Calculated properties

We ran r2SCAN meta-GGA on neutral Sn on the Te site (site 1 of 3) in Pb5SnSe3Te3 in Cm (36-atom cell) (remark: doubtful: the moment doesn't fit the electron count, so bands are partly filled on this k-mesh) and found that its net spin moment of the cell is 0.782 μB and its largest spin moment on one atom is 0.162 μB.
We ran DFT (PBEsol) on Cu incorporated on the Pd sublattice (site 1 of 2) in PdF3 in P321 (1 in 9) and found that its substitution energy is -1.1 eV.
When SrCaNI in R-3m is calculated with r2SCAN meta-GGA (remark: doubtful), the hole mass (harmonic mean over directions) is 3.401 m_e.
When MnFeNi2 in Pmmm is calculated with DFT (PBEsol) (remark: not the ground state), the volume is 11 Å³/atom.
When BSiGeP in P-4 is calculated with DFT (PBEsol), the volume is 16 Å³/atom.
We ran HLE17 on thortveitite-type Mn2As2O7 (110) (10.4 Å film) (remark: not the ground state) and found that its theoretical band gap is 2.8 eV.
We ran DFT (PBEsol) on MgAuZn2 in I4/mmm and found that its elastic constant C13 is 80.08 GPa, its elastic constant C33 is 118.3 GPa, its elastic constant C44 is 50.39 GPa, its Poisson's ratio (Hill average) is 0.337, its longitudinal speed of sound in a polycrystal is 3.895 km/s and its transverse speed of sound in a polycrystal is 1.932 km/s.
When Al incorporated on the Co sublattice in Sc2CoGa in P4/mmm (1 in 8) is calculated with r2SCAN meta-GGA, the substitution energy is -0.2 eV.
We ran r2SCAN meta-GGA on Ga2Al2P3As (11-20) in P3m1 (5.8 Å film) and found that its ionization energy is 5.9 eV.
We ran r2SCAN meta-GGA on a neutral Ga vacancy in YGa2AlN4 in Pmm2 (32-atom cell, from the pure elements) and found that its formation energy is 6.5 eV.
We ran DFT-LDA on InAl3N2As2 (11-20) in P3m1 (7.3 Å film) and found that its theoretical smallest direct gap is 0.492 eV.
We ran DFT (PBEsol) on MgCd4S5 (100) in I-4m2 (6.2 Å film) and found that its surface energy is 0.5 J/m2.